1. GaAg$_{2}$Ba$_{4}$ (R$\bar{3}$m, #166), point defect Pb$_{Ag}$, 1 in every 8 substituted: r2SCAN substitution energy E$_{sub}$ -0.92 eV
2. Rb2GeF6 (P63mc), Ra substituting for Rb (site 1 of 2), 1 in 8: r2SCAN+D3(BJ) (remark: doubtful: it includes the strain energy of another functional's geometry) substitution energy E$_{sub}$ -0.31 eV
3. Ru2Al3 (I4/mmm), Sb substituting for Ru, 1 in 10: r2SCAN substitution energy E$_{sub}$ 3.63 eV
4. In$_{8}$TeS$_{2}$Se$_{5}$ (P3m1, #156), point defect P$_{S}$ (site 1 of 2), 1 in every 6 substituted: LDA (remark: doubtful: it includes the strain energy of another functional's geometry) substitution energy E$_{sub}$ 1.78 eV
5. InSb, point defect Al$_{In}$, 1 in every 16 substituted: PBEsol substitution energy E$_{sub}$ -0.03 eV
6. rhombohedral NbKO$_{3}$ (R3m, #160), point defect Ag$_{Nb}$, 1 in every 7 substituted: PBEsol substitution energy E$_{sub}$ 12.19 eV
7. Co$_{3}$FeYB (P6/mmm, #191), point defect Al$_{B}$, 1 in every 6 substituted: r2SCAN+rVV10 (remark: doubtful: it includes the strain energy of another functional's geometry) substitution energy E$_{sub}$ 1.61 eV
8. InRuBa$_{2}$O$_{6}$ (Fm$\bar{3}$m, #225), point defect Hg$_{In}$, 1 in every 4 substituted: r2SCAN+rVV10 (remark: not the ground state) substitution energy E$_{sub}$ 4.92 eV
9. trigonal ordered WS0.5Se0.5Te (P3m1), As-on-Se substitution (AsSe), 1 in every 4 substituted: SevenNet-l3i5 (machine-learned potential) (remark: doubtful: it includes the strain energy of another functional's geometry) substitution energy E$_{sub}$ 0.83 eV
10. Mo$_{5}$Nb$_{4}$ (I4/mmm, #139), vanadium at the Nb position, 1 in every 12 substituted: HSE06 substitution energy E$_{sub}$ 0.14 eV
11. Cu$_{2}$RhBa$_{2}$ (R$\bar{3}$m, #166), point defect Ni$_{Cu}$, 1 in every 14 substituted: r2SCAN substitution energy E$_{sub}$ -0.09 eV
12. Sc$_{5}$As$_{2}$Se$_{2}$ (Cmce, #64), point defect Lu$_{Sc}$ (next to 4 As and 2 Se), 1 in every 20 substituted: PBEsol substitution energy E$_{sub}$ 0.46 eV
13. 1T-NbS$_{2}$, point defect Li$_{Nb}$, 1 in every 9 substituted: PET-OMat-S (machine-learned potential) (remark: doubtful: it includes the strain energy of another functional's geometry) substitution energy E$_{sub}$ 1.46 eV
14. In7As5Sb2 (Cm), Ge substituting for As (site 1 of 5), 1 in 15: r2SCAN+SOC (remark: doubtful: it includes the strain energy of another functional's geometry) substitution energy E$_{sub}$ 1.35 eV
15. Al$_{3}$GaAs$_{2}$Sb$_{2}$ (P$\bar{4}$m2, #115), point defect Sn$_{Ga}$, 1 in every 4 substituted: r2SCAN substitution energy E$_{sub}$ 1.50 eV
16. Ni$_{2}$Co$_{3}$CuS$_{8}$ (R3m, #160), point defect Cd$_{Ni}$ (4-fold site), 1 in every 4 substituted: LDA (remark: doubtful: it includes the strain energy of another functional's geometry) substitution energy E$_{sub}$ 0.91 eV
17. NiBa$_{2}$Te$_{4}$O$_{10}$Cl$_{2}$ (P$\bar{1}$, #2), point defect N$_{O}$ (site 5 of 5), 1 in every 20 substituted: r2SCAN substitution energy E$_{sub}$ 4.22 eV
18. BaSb$_{3}$ (C2/m, #12), point defect Bi$_{Sb}$ (3-fold site), 1 in every 24 substituted: MACE-MPA-0 (machine-learned potential) substitution energy E$_{sub}$ 0.14 eV
19. Pd$_{2}$MnNb (P4/mmm, #123), point defect Mo$_{Nb}$, 1 in every 8 substituted: r2SCAN (remark: doubtful) substitution energy E$_{sub}$ 0.92 eV
20. MoTiCN (P$\bar{3}$m1, #164), point defect Zr$_{Ti}$ (next to 6 N), 1 in every 8 substituted: PBEsol substitution energy E$_{sub}$ 0.55 eV
21. SnCa$_{6}$O$_{8}$ (Fm$\bar{3}$m, #225), point defect Bi$_{Sn}$, 1 in every 4 substituted: SCAN+rVV10 (remark: doubtful: it includes the strain energy of another functional's geometry) substitution energy E$_{sub}$ 3.29 eV
22. AlP (P4$_{2}$/mnm, #136), point defect Se$_{P}$, 1 in every 32 substituted: PET-OMAD-S (machine-learned potential) substitution energy E$_{sub}$ -0.53 eV
23. CuSiO$_{3}$ (Pmma, #51), point defect As$_{O}$ (2-fold site), 1 in every 24 substituted: rVV10 (remark: not the ground state) substitution energy E$_{sub}$ 5.64 eV
24. VCr2AlB4 (Pmmm), W substituting for V, 1 in 4: PET-OMAD-S (machine-learned potential) substitution energy E$_{sub}$ 1.58 eV